r2SCAN gives NiCoSc (Imma, #74) an optical reflectivity R at 450 nm of 55 %, an optical reflectivity R at 550 nm of 63 %, an optical reflectivity R at 633 nm of 63 % and an optical reflectivity R at 650 nm of 64 %.
r2SCAN+U gives TiCo₂Sr₃O₉ (C2, #5) a N(EF) of 0.088 per eV per atom.
r2SCAN gives Ga₃ZnZr₂ (R3̄m, #166) a bare intraband plasma frequency ħω_p of 3.14 eV, a lowest principal unscreened plasma frequency of 3.05 eV, a lowest plasmon frequency of 15.79 eV, an absorptance averaged over the solar spectrum in the opaque limit of 46 %, a visible light transmission (VLT) through a 10 nm film of 18 % and a spectral width of the hyperbolic regime of 0.00 eV.
r2SCAN+rVV10 gives U₂MnRb₂S₆ (C2/m, #12) a local magnetic moment on Mn of 4.39 μ_B and a local magnetic moment on U of 1.96 μ_B.
r2SCAN predicts that PaNi₂Cs₂S₄ (C2/m, #12) has an electron effective mass along b of 1.0 m0 and an electron mass 23° off the [101] direction of 7.1 m0.
r2SCAN predicts that GaPdCu₂ (P4/mmm, #123) has a Vzz at the Cu nucleus of -3.79 ×10²¹ V/m², an EFG asymmetry parameter η at the Cu site of 0.62, a magnitude of e²qQ/h at the Cu site of 20.2 MHz, a highest NQR transition frequency for Cu of 10.7 MHz, a Vzz at the Pd nucleus of -6.56 ×10²¹ V/m² and an EFG asymmetry parameter η at the Pd site of 0.00.
r2SCAN gives Pd5SbSe (P4/mmm) a stiffness matrix element C11 of 176 GPa, a stiffness matrix element C12 of 110 GPa, a stiffness matrix element C13 of 125 GPa, a stiffness matrix element C33 of 166 GPa, a stiffness matrix element C44 of 43.5 GPa and a stiffness matrix element C66 of 11.8 GPa.
r2SCAN+U predicts that Li₄MnFe₃B₄O₁₂ (P1, #1) has an electron mass 11° off the c-axis of 0.94 m0, an electron mass 9° off the [11̄0] direction of 1.2 m0 and an electron mass 12° off the [110] direction of 1.6 m0.
r2SCAN predicts that Zn₂Au₆Cu (P4₂/mnm, #136) has a closest Cu–Au contact distance of 2.64 Å and a closest Au–Zn contact distance of 2.72 Å.
r2SCAN gives Zn₃LaCa (Cmcm, #63) a Vzz at the Ca nucleus of 0.43 ×10²¹ V/m², an EFG asymmetry parameter η at the Ca site of 0.94, a magnitude of e²qQ/h at the Ca site of 0.424 MHz, a highest NQR transition frequency for Ca of 0.082 MHz, a Vzz at the La nucleus of 2.06 ×10²¹ V/m² and an EFG asymmetry parameter η at the La site of 0.17.
r2SCAN predicts that Sn-119 Mossbauer data on SnAlMg₂ (I4/mmm, #139) has a Sn isomer shift relative to CaSnO₃ or SnO₂ of 2.15 mm/s, a Sn quadrupole splitting of 0.27 mm/s, a Vzz at the Sn nucleus of -3.20 ×10²¹ V/m² and an EFG asymmetry parameter η at the Sn site of 0.00.
r2SCAN predicts that AuNb₅Ti₆ (Immm, #71) has an avg. Bader charge (Ti) of 0.89 e, an avg. Bader charge (Nb) of -0.65 e and an avg. Bader charge (Au) of -2.05 e.
r2SCAN+rVV10 predicts that C12H14Fe2N4O4S2 (P-1) has a closest C–S contact distance of 1.82 Å.
r2SCAN gives GaCu₅Si (Cmcm, #63) a ρλ product along the least favorable axis of 14.6 ×10⁻¹⁶ Ω m².
r2SCAN predicts that Cu₂Pd₂As (C2/c, #15) has an unscreened plasma frequency of 4.47 eV, an rms band velocity at the Fermi level of 5.66 ×10⁵ m/s, a ρ0λ product of 14.7 ×10⁻¹⁶ Ω m², a plasma frequency along the direction where it is lowest of 3.68 eV, a largest principal plasma frequency of 4.98 eV and a ρλ product along the best axis of 12.3 ×10⁻¹⁶ Ω m².
r2SCAN predicts that Ga₄IrNi₃ (I4/mmm, #139) has a volume per atom of 12.5 Å³/atom.
r2SCAN gives Al₂PtLi (Fm3̄m, #225) a number of electrons in occupied 5d states per Pt atom of 9.0, an occupied Pt 5d band centre relative to EF of -4.49 eV, a number of electrons in occupied 3p states per Al atom of 2.4 and an occupied Al 3p band centre relative to EF of -3.90 eV.
r2SCAN+rVV10 gives Fe₂MnTe₃ (P2₁/m, #11) an avg. Bader charge (Mn) of 0.83 e, an avg. Bader charge (Fe) of 0.46 e and an avg. Bader charge (Te) of -0.58 e.
r2SCAN predicts that Pd₂NiVAs₂ (Pmc2₁, #26) has a total magnetic moment per atom of 0.00 μ_B/atom.
r2SCAN gives GaCo₄La (P6̄m2, #187) a total magnetic moment per atom of 0.93 μ_B/atom.
r2SCAN+rVV10 predicts that Li₂RbBr₂Cl (Cmcm, #63) has a c-axis hole effective mass of 1.9 m0, a b-axis hole mass mh,b of 2.2 m0 and an a-axis hole effective mass of 7.7 m0.
r2SCAN predicts that MgNi7As2 (I4/mmm) has a real part of the dielectric constant at a wavelength of 633 nm of -7.6 and an Im(ε) at 633 nm of 20.
r2SCAN gives Rh₄YBa (F4̄3m, #216) a position of the reflectivity dip of 480 nm and a dip reflectivity R_dip of 47 %.
r2SCAN+U gives SrMn2O6 (P-31m) a closest Mn–O contact distance of 1.85 Å and a closest Sr–O contact distance of 2.51 Å.